regular O atom near the a-Al2O3/a-InGaZnO4 interface, 6.6 Å into the amorphous InGaZnO4 from interface 2, total charge +1, reaction: O-H → H on another O, sought towards the channel's middle by hybrid DFT (HSE06) (remark: one path at one site in one model; may include a change elsewhere in the stack; not checked against measurements) → Ea (forward) 1.37 eV
m-HfO2, complex of Nb on the Hf site and an O vacancy, oxygen site having 3 hafnium neighbours, mean distance 2.08 Å, excess of spin-up over spin-down worth 0 μB at charge +3 and 1 μB at charge +2 by DFT (r2SCAN) (remark: the pair isn't bound at some charges; this method missed its lab check) → (3+/2+) defect level above the top of the valence band 2.28 eV, (3+/2+) defect level below the bottom of the conduction band 2.30 eV
cyclo[C(CHCH2)CHCHCHCH]* + * → cyclo[C(CHCH)CHCHCHCH]* + H* over Co(0001) by r2SCAN+rVV10//rev-vdW-DF2 (remark: not checked against measurements) → surface reaction energy ΔE, each adsorbate in its own cell -0.10 eV
amorphous In-Ga-Zn oxide (In:Ga:Zn = 5:1:3), O atom (bonded to 1 In, 1 Ga and 2 Zn; 3.18 Å from the defect) at an O vacancy (charge 0; the missing O was bonded to 2 In and 2 Zn; nearest metals In at 1.4 Å, Zn at 1.8 Å, Zn at 2.6 Å, In at 2.6 Å and Zn at 3.1 Å) by DFT (r2SCAN) (remark: not checked against measurements; a learned potential made the glass; with the core hole its sign may differ) → initial-state O 1s core-level shift (CLS) from the mean O binding energy in the defect-free film 0.26 eV, O 1s BE shift (initial state only, same atom, defective minus pristine) 0.09 eV
a-SiO2 (4.1 OH/nm²), methoxo(methyl)bis(methylcyclopentadienyl)hafnium adsorbed on a full inhibitor layer of bis(dimethylamino)dimethylsilane (bound by SiMe2(NMe2)2 + H* → SiC4H12N* + C2H7N; 2.1 per nm²), lateral cell area 1.45 nm², under 10 Pa of gas by transition-state theory on HSE06-D3(BJ)//r2SCAN+rVV10 (remark: not checked against measurements; one patch of a glass that a learned potential made; the slab has a lower form; with estimated vibrations) → log10 of the equilibrium site occupancy (fraction of sites) by the intact molecule at 250 °C, neglecting reactions -6.0
N2H4(ad) → 2 NH2(ad) on Ir(111) (NH precoverage: 3.9 nm⁻²), cell cross-section 1.03 nm^2 by rev-vdW-DF2 (remark: this method missed its lab check on clean surfaces' barriers; the layer has a lower arrangement that the search missed; the search may have missed a lower arrangement of the layer; any barrier to entering the layer is left out) → transition-state energy relative to the gas-phase reactant -0.87 eV
InGaZnO4 in a low-density amorphous state at 5.24 g/cm³, Ga atom (bonded to 4 O; 3.27 Å from the defect) at interstitial H (charge +1; as a hydroxyl; nearest metals Ga at 2.3 Å, Zn at 2.6 Å, Zn at 2.8 Å, Ga at 3.3 Å and In at 3.5 Å) by HSE06 on r2SCAN geometries (remark: such values missed their lab check; a learned potential made the glass) → C_Q (e²qQ/h) of ⁷¹Ga 14.7 MHz
Si, H interstitial defect, charge state -1 by DFT-PBEsol (remark: from a small supercell, whose images affect the defect strongly) → distance from H to each of its 8th through 10th closest Si neighbors 2.87 Å, k_stretch(H–Si) for the 8th–10th nearest Si 0.2 eV/Å²
N/Ti-terminated TiN(100) with adsorbed Ti(NH)F4 by rev-vdW-DF2 → Bader charge on the adsorbate (net) -1.43 e, ΔΦ upon adsorption (1 adsorbate per 1.07 nm²) 1.48 eV, wavenumber of the stiffest harmonic adsorbate mode 3420 cm⁻¹
sinoite (Si2N2O), N on the O site, ground-state structure at each charge state q by DFT (r2SCAN) (remark: not checked against measurements) → relaxation volume in charge state +1 with the Fermi level at the valence band maximum 1.4 Å^3, relaxation volume of the defect with charge +1, electron chemical potential at the CBM 12.1 Å^3
Ba3Ge5 (barium germanide) (space group Cmcm, #63), r2SCAN-relaxed structure, b < a < c by r2SCAN+SOC → areal ballistic conductance for transport normal to the (001) plane 0.208 ×10¹⁵ S/m², areal ballistic conductance for transport normal to the (100) plane 0.183 ×10¹⁵ S/m², areal ballistic conductance for transport normal to the (010) plane 0.181 ×10¹⁵ S/m², areal ballistic conductance for transport normal to the (110) plane 0.198 ×10¹⁵ S/m², areal ballistic conductance for transport normal to the (101) plane 0.207 ×10¹⁵ S/m², areal ballistic conductance for transport normal to the (011) plane 0.206 ×10¹⁵ S/m²
amorphous In-Zn oxide (In:Zn = 1:2), O atom (bonded to 1 In and 4 Zn; to 1 In and 3 Zn without the defect; 3.77 Å from the defect) at interstitial H (charge +1; as a hydroxyl; nearest metals Zn at 2.5 Å, Zn at 2.5 Å, In at 2.7 Å, In at 2.9 Å and Zn at 3.1 Å) by DFT (r2SCAN) (remark: not checked against measurements; a learned potential made the glass; includes a lasting rearrangement of the glass; without the cell's charged background, about 0.2 eV higher per unit of positive charge; with the core hole its sign may differ) → initial-state O 1s core-level shift (CLS) from the mean O binding energy in the defect-free film 0.27 eV, O 1s BE shift (initial state only, same atom, defective minus pristine) 0.36 eV